Simulation summary

We ran r2SCAN+rVV10 on the etch step H2O2(g) → H2O (near the surface, with no covalent bond to it) + O (on its neighbour Si and the site's own Si), with the surface's Si-Si (the named bond) parted (the first reaction of H2O2 near the Si-Si back bond of (*Si)3SiF) on Si(111), with one H on each top Si atom (1.15 nm² cell) (remark: not checked against measurements) and found that its pre-reaction adsorption energy, negative for a bound state is -0.29 eV and its reaction energy ΔE_r from the isolated reactants to the product is -4.92 eV.

We ran rev-vdW-DF2//r2SCAN+rVV10 on the reaction H2O(g) → OH* + H* (dissociative adsorption; OH goes to the Si atom and H to the Ge atom) at the two atoms of one dimer (bare Si and bare Ge) on clean Si(001)-2×1 (2.36 nm² cell) (remark: not checked against measurements) and found that its adsorption energy prior to reaction, negative for binding is -0.78 eV and its overall reaction energy, from the separated reactants to the product is -1.93 eV.

We ran RPBE//r2SCAN+rVV10 on the etch step (*O)3Si(OH) + HBr(g) → (*O)3SiBr + H2O(g) (HBr replacing OH) on amorphous SiO₂ with an OH coverage of 4.1 nm⁻² (at one SiO₄ unit with initial-state Si–O distances of 1.59, 1.61, 1.64 and 1.65 Å, lateral cell area 1.45 nm²) (remark: not checked against measurements; one patch of a glass that a learned potential made; one site of one small amorphous model; the surface is metastable, as it has a lower form) and found that its pre-reaction adsorption energy, negative for a bound state is -0.12 eV, its E_rxn, isolated reactants to isolated products is 0.60 eV, its energy change from the separated reactants to the products as adsorbed, desorption not included is 0.53 eV and its ΔE_des of the gaseous product is 0.06 eV.

When the etch step (*N)2(*NH)SiF + HCl(g) → (*N)(*NH)SiClF + *NH (HCl breaking the Si-N back bond (to *N)) on β-Si₃N₄(0001) surface with 6.0 OH groups and 6.0 NH groups per nm² (cell area 1.50 nm²) is calculated with HSE06-D3(BJ)//r2SCAN+rVV10 with a CCSD(T) cluster correction (remark: not checked against measurements; the surface is metastable, as it has a lower form), the pre-reaction adsorption energy (negative = favorable) is -0.26 eV and the energy of the product state with respect to the non-interacting reactants is 1.33 eV.